| formula | symmetry | case | method | remark | result |
|---|---|---|---|---|---|
| Mg<sub>2</sub>Cd<sub>3</sub>STe<sub>4</sub>(11-20) slab | R3m | 4.5 Å thick | HISS | - | electron affinity 3.0 eV |
| CuPS(010) slab | Pnma | 5.3 Å thick | r2SCAN+rVV10 | - | ionization energy 5.1 eV |
| mitrofanovite Pt3Te4 | R-3m | I substituting for Te (site 1 of 2), 1 in 16 | optB88-vdW | doubtful: it includes the strain energy of another functional's geometry | substitution energy 0.2 eV |
| HfTiTe4 | P2/m | Ta substituting for Hf, 1 in 4 | optB88-vdW | - | substitution energy 1.8 eV |
| TiNb<sub>2</sub>Sn | P4<sub>2</sub>/mmc | neutral Sn-on-Nb antisite defect (Sn<sub>Nb</sub>), supercell size: 32 atoms | DFT-r2SCAN | - | mean outward shift of the defect site's first shell of neighbours 0.054 Å; largest shift of a host atom 0.160 Å |
| Mg<sub>2</sub>YAs<sub>2</sub>(10-11) slab | P-3m1 | 13.1 Å thick | BEEF-vdW | - | work function 2.8 eV |
| K<sub>2</sub>Mo<sub>3</sub>As<sub>3</sub> | P-6m2 | substitutional P on the As site (P<sub>As</sub>) (site 1 of 2), 1/12 substitution | r2SCAN+D3(BJ) | - | density of states within about 0.4 eV of the Fermi level 0.483 states/eV per atom |
| Sc2Te3 | C2/c | (010) surface, 6.1 Å film | DFT-HSE06 | - | theoretical smallest direct gap 1.685 eV |
| K<sub>2</sub>SiAs<sub>2</sub> | Ibam | substitutional Se on the As site (Se<sub>As</sub>), 1/12 substitution | r2SCANh | doubtful | theoretical widest gap near the Fermi level 1.035 eV |
| HfZrSSe<sub>3</sub> | P2/m | - | r2SCAN+D3(BJ) | - | lattice constant a 6.471 Å; lattice constant b 3.738 Å; lattice constant c 12.26 Å |
| Fe3Al | - | (10-10) film, about 9 Å thick ({10-10} on the underlying hexagonal axes) | DFT-HSE06 | doubtful | work function 4.4 eV |
| NbS<sub>2</sub> | P-6m2 | two-dimensional (2D) nanosheet, thickness of 4 layers | r2SCAN+D3(BJ) | doubtful | cleavage energy 0.5 J/m² |
| YSc<sub>5</sub>InN<sub>7</sub> | R3m | substitutional Mn on the Sc site (Mn<sub>Sc</sub>) (site 2 of 5), 1/15 substitution | DFT-r2SCAN | - | substitution energy 4.0 eV |
| Ca5Li | P-1 | - | PET-OMat-S (machine-learned potential) | - | volume 39 Å³ per atom |
| Ti<sub>2</sub>MoGe<sub>2</sub> | P4/mbm | - | SevenNet-0 (machine-learned potential) | without LO-TO splitting | highest zone-center phonon 269 cm⁻¹ |
| Nb<sub>6</sub>FeSn<sub>2</sub> | P31m | substitutional Sb on the Sn site (Sb<sub>Sn</sub>), 1/6 substitution | DFT-PBEsol | - | density of states within about 0.4 eV of the Fermi level 0.779 states/eV per atom |
| SrCrO4 | I41/a | W substituting for Cr, 1 in 4 | DFT-HSE06 | - | lattice constant a 5.273 Å; lattice constant c 12.28 Å; mean distance from the doped site to its 4 nearest neighbours 1.772 Å; change in volume per atom 2.054 % |
| Ti<sub>5</sub>Ni<sub>5</sub>Ge<sub>6</sub> | Pm | neutral Ge-on-Ni antisite defect (Ge<sub>Ni</sub>) (site 2 of 4), supercell size: 32 atoms | DFT (LDA) | - | density of states within about 0.4 eV of the Fermi level 0.629 states/eV per atom |
| rock-salt ZrC | Fm-3m | Sb substituting for Zr, 1 in 16 | DFT-PBEsol | - | substitution energy 6.3 eV |
| Lu<sub>3</sub>ScC<sub>2</sub>F<sub>4</sub> | Cm | - | PET-MAD-S 1.6+D3(BJ) (machine-learned potential) | - | formation energy -2.7 eV per atom |
| CaMoO<sub>4</sub> | I4<sub>1</sub>/amd | substitutional vanadium on the Mo site, 1/6 substitution | DFT-PBEsol | - | net spin moment of the cell 1 μB; largest spin moment on one atom 0.204 μB |
| Zr<sub>2</sub>InGa<sub>2</sub> | P4/mbm | - | DFT-r2SCAN | - | lattice constant a 6.961 Å; lattice constant c 3.993 Å |
| Ta<sub>4</sub>Ru<sub>5</sub>Zn(110) slab | P4/mmm | 8.9 Å thick | DFT-PBEsol | - | work function 4.7 eV |
| CsCaSbBr<sub>6</sub>(11-20) slab | P312 | 14.7 Å thick | HISS | - | theoretical smallest direct gap 4.087 eV |